First-principles data

With r2SCAN, we obtain for CoCuNi2 in P2/m a volume per atom of 10.8 Å3/atom.

With HSE06, we obtain for CaSiF6 in Fm-3m a theoretical minimum direct band gap of 9.658 eV, a G_Hill of 28.86 GPa, a Hill-averaged Young's modulus of 75.77 GPa, an elastic constant C11 of 171.8 GPa, an elastic constant C12 of 15.29 GPa and an elastic constant C44 of 12.54 GPa.

Calculations on Mg2HfZrN4 in P2/m (+3.6% biaxial strain in the (010) plane) with HSE06 yield a theoretical band gap of 1.97 eV.

Calculations on MgCoSb in F-43m with r2SCAN yield a N(E) within ~0.2 eV of E_F of 0.878 states/eV per atom and an average Fermi velocity of 4.573 10⁵ m/s.

Calculations on YCu3As2 in P-3m1 with PET-OMAD-S (machine-learned potential) yield a formation energy of -0.49 eV atom⁻¹.

Calculations on CsAlSbH in R3m with PET-MAD-S 1.6 (machine-learned potential) yield a lowest Γ-point phonon frequency excluding acoustic modes (imaginary reported as negative) of 64.81 1/cm.

With PBEsol, we obtain for CdPb2Sn2Te5 in Imm2 (on the lattice of MgPb2Sn2Te5) a theoretical band gap of 0.00 eV.

Calculations on MgPb2S2Se in I4/mmm with PBEsol (remark: without LO-TO splitting) yield an ω_max(Γ) of 266 1/cm.

Calculations on Li2CaSiS4 in I-42m with HSE06 yield a theoretical band gap of 3.73 eV.

Calculations on Ta3Ga2 in P4/mbm with PBEsol yield a formation energy of -0.32 eV atom⁻¹.

With MS2, we obtain for LiInS2 in I4_1/amd (remark: doubtful: it includes the strain energy of another functional's geometry) a formation energy of -0.98 eV atom⁻¹.

With r2SCAN, we obtain for CoGe2 in C2/m a theoretical band gap of 0.00 eV. As measured, CoGe2 (phase not stated) has a band gap of 0 eV (metallic, no gap).